Q: What does the study of doping limits (r²SCAN, against HSE06's band edges) give for Li5Nb6O18 in P1?
A: The n-type doping limit below the conduction-band bottom is 4.50 eV.

Q: What does the study of doping limits (r²SCAN, against HSE06's band edges) give for Ca3Se4Sn in P4/mmm?
A: The n-type doping limit below the conduction-band bottom is 0.56 eV and the p-type doping limit above the valence-band top is -0.96 eV.

Q: What does the study of doping limits (r²SCAN, against HSE06's band edges) give for AlCu2InTe4 in I-4?
A: The n-type doping limit below the conduction-band bottom is 0.68 eV and the p-type doping limit above the valence-band top is -0.25 eV.

Q: What does the study of doping limits (r²SCAN+rVV10, against HSE06's band edges) give for Ga4Sb2SeSn in I-42m?
A: The n-type doping limit below the conduction-band bottom is 0.45 eV and the p-type doping limit above the valence-band top is 0.16 eV.

Task: estimate the the study of doping limits (r²SCAN+rVV10, against HSE06's band edges) result for AlNaSe2 in I4/mcm.
Answer: n-type doping limit below the conduction-band bottom 1.26 eV

Q: What does the study of doping limits (r²SCAN, against HSE06's band edges) give for Mo2N7Sr5 in P-1?
A: The n-type doping limit below the conduction-band bottom is -0.04 eV, the p-type doping limit above the valence-band top is -0.39 eV and the lower doping limit is -0.39 eV.

Q: What does the study of doping limits (r²SCAN+rVV10, against HSE06's band edges) give for stannite CdCu2SiTe4 in I-42m?
A: The n-type doping limit below the conduction-band bottom is 0.767 eV and the p-type doping limit above the valence-band top is -0.09 eV.